First-principles data

1. ScInAlN3 (P3m1), neutral N-site vacancy (V(N)) (next to 3 In and 3 Sc), 24 atoms/cell: r²SCAN net spin moment of the cell 1 μB, largest spin moment on one atom 0.156 μB
2. K2TaNbO6 (P4/mmm), neutral K vacancy, 30-atom cell: GGA-PBEsol (remark: doubtful) net spin moment of the cell 0.348 μB, largest spin moment on one atom 0.022 μB
3. LiAgTa2O6 (R3), neutral Ta-site vacancy (V(Ta)) (site 2 of 2), 40 atoms/cell: GGA-PBE net spin moment of the cell 1 μB, largest spin moment on one atom 0.438 μB
4. W4Se5S3 (Cm), Bi atom occupying a S lattice site (Bi(S)) (site 1 of 3), 1 out of 6: GGA-PBE (remark: doubtful: the moment doesn't fit the electron count, so bands are partly filled on this k-mesh) net spin moment of the cell 0.749 μB, largest spin moment on one atom 0.243 μB
5. WMoSe2Te2 (P3m1), Sc atom occupying a W lattice site (Sc(W)), 1 out of 4: r²SCAN+D3(BJ) net spin moment of the cell 0.999 μB, largest spin moment on one atom 0.174 μB
6. antifluorite lithium sulphide (Fm-3m), Cd atom occupying a Li lattice site (Cd(Li)), 1 out of 32: LDA net spin moment of the cell 0.994 μB, largest spin moment on one atom 0.282 μB
7. Ba3SrMo4O16 (P1), N atom occupying an O lattice site (N(O)) (site 16 of 16), 1 out of 32: r²SCAN net spin moment of the cell 1 μB, largest spin moment on one atom 0.557 μB
8. Sc2InAl2N5 (R3m), Zn atom occupying an Al lattice site (Zn(Al)) (site 2 of 2), 1 out of 8: AM05 net spin moment of the cell 0.934 μB, largest spin moment on one atom 0.147 μB
9. SiC (I-4m2), In substituting for Si, under -1.2% of biaxial strain in the (001) plane, 1 in 16: HSE (remark: doubtful) net spin moment of the cell 0.000 μB, largest spin moment on one atom 0.000 μB
10. CdZn3O4 (Pm), Cu atom occupying a Zn lattice site (Cu(Zn)) (site 1 of 3), 1 out of 12: r²SCAN net spin moment of the cell 1 μB, largest spin moment on one atom 0.663 μB
11. Ga2AlP3 (P3m1), neutral P vacancy (site 4 of 6), 36-atom cell: rSCAN (remark: doubtful) net spin moment of the cell 0.490 μB, largest spin moment on one atom 0.053 μB
12. NbWSe2Te2 (P-6m2), Cr atom occupying a W lattice site (Cr(W)), 1 out of 4: rev-vdW-DF2 net spin moment of the cell 0.238 μB, largest spin moment on one atom 0.375 μB
13. GaAlPAs (R3m), Fe atom occupying a Ga lattice site (Fe(Ga)), 1 out of 7: r²SCAN net spin moment of the cell 5.002 μB, largest spin moment on one atom 3.571 μB
14. CdI2-type nickel dioxide, neutral F in an interstitial position (F(i)), 27 atoms/cell: LDA (remark: doubtful: the moment doesn't fit the electron count, so bands are partly filled on this k-mesh) net spin moment of the cell 0.533 μB, largest spin moment on one atom 0.085 μB
15. Mg6ZnO7 (R-3m), N substituting for O (site 3 of 4), 14.3% N: PBE+D3(BJ) (remark: doubtful: the moment doesn't fit the electron count, so bands are partly filled on this k-mesh) net spin moment of the cell 0.815 μB, largest spin moment on one atom 0.682 μB
16. TaNbO5 (Pmc2_1), N atom occupying an O lattice site (N(O)) (site 1 of 5), 10% N substitution: GGA-PBEsol net spin moment of the cell 1 μB, largest spin moment on one atom 0.727 μB
17. GaAl3O6 (R3), neutral Ga-site vacancy (V(Ga)), 40 atoms/cell: LDA net spin moment of the cell 3 μB, largest spin moment on one atom 0.422 μB
18. beryllium iodide (C2/c), Cu atom occupying a Be lattice site (Cu(Be)), 1 out of 10: optB88-vdW net spin moment of the cell 0.969 μB, largest spin moment on one atom 0.250 μB
19. cubic BZO, neutral Zr-site vacancy (V(Zr)), 40 atoms/cell: GGA-PBEsol (remark: doubtful: the moment doesn't fit the electron count, so bands are partly filled on this k-mesh) net spin moment of the cell 3.333 μB, largest spin moment on one atom 0.392 μB
20. CaCH2O3Cl (C2/m), Te substituting for Cl, 1 in 4: GGA-PBE net spin moment of the cell 1 μB, largest spin moment on one atom 0.429 μB
21. Zn3S2Se (Cm), Sb atom occupying a S lattice site (Sb(S)) (site 1 of 4), 12.5% Sb substitution: GGA-PBEsol (remark: doubtful) net spin moment of the cell 0.113 μB, largest spin moment on one atom 0.027 μB
22. beta-silicon nitride, C atom occupying a N lattice site (C(N)) (site 1 of 2), 1 out of 16: WC net spin moment of the cell 1 μB, largest spin moment on one atom 0.523 μB
23. zinc silicon nitride (P3m1), neutral Zn-site vacancy (V(Zn)), 36 atoms/cell: GGA-PBE (remark: doubtful) net spin moment of the cell 0.221 μB, largest spin moment on one atom 0.053 μB
24. cubic perovskite rubidium manganese trifluoride, Ga atom occupying a Mn lattice site (Ga(Mn)), 1 out of 8: LDA+U net spin moment of the cell 4.001 μB, largest spin moment on one atom 4.622 μB
25. CdZnSeTe (R3m), Al atom occupying a Zn lattice site (Al(Zn)), 25% Al substitution: HSE (remark: doubtful) net spin moment of the cell 0.252 μB, largest spin moment on one atom 0.036 μB
26. rock-salt MgS (Fm-3m), neutral Mg interstitial, 54-atom cell: PBE0 (remark: doubtful) net spin moment of the cell 2 μB
27. Mo2STe3 (P3m1), neutral S self-interstitial (S(i)), 24 atoms/cell: LDA net spin moment of the cell 0.001 μB, largest spin moment on one atom 0.000 μB
28. In2Al3As5 (Cm), neutral As-site vacancy (V(As)) (next to 4 Al), 30 atoms/cell: GGA-PBE (remark: doubtful: the moment doesn't fit the electron count, so bands are partly filled on this k-mesh) net spin moment of the cell 0.547 μB, largest spin moment on one atom 0.062 μB
29. calcite-type scandium borate (R-3c), Ge atom occupying a B lattice site (Ge(B)), 1 out of 8: GGA-PBE net spin moment of the cell 1 μB
30. Al2BAs3 (P3m1), Si atom occupying a B lattice site (Si(B)) (site 2 of 2), 1 out of 6: r²SCAN (remark: doubtful) net spin moment of the cell 0.375 μB, largest spin moment on one atom 0.057 μB
31. Cu2GaAlS4 (I-4), neutral Cu vacancy (site 2 of 2), under +2.25% of biaxial strain in the (001) plane, 32-atom cell: GGA-PBE (remark: doubtful: the moment doesn't fit the electron count, so bands are partly filled on this k-mesh) net spin moment of the cell 0.881 μB, largest spin moment on one atom 0.087 μB
32. demicheleite-(Br) (bismuth sulfide bromide) (Pnma), Pb atom occupying a Bi lattice site (Pb(Bi)), 12.5% Pb substitution: LDA (remark: doubtful) net spin moment of the cell 0.001 μB, largest spin moment on one atom 0.000 μB